DFT results

zinc-blende AlSb, biaxially strained by -1.2% in the (111) plane | PBEsol | lowest optical phonon at the zone centre (negative if imaginary): 316.2 cm⁻¹ | mean electronic relative permittivity: 11.86 | long-wavelength refractive index (mean over directions): 3.443; vs observed: unstrained AlSb (F-43m): refractive index 3.1 (at 10000 nm, 300 K, transmission and reflectance); unstrained AlSb (zincblende, F-43m): electronic permittivity 9.88 (300 K)